First-principles data

* K2SnGeBr6 (R3): r2SCAN+rVV10 V/N 35 A^3/atom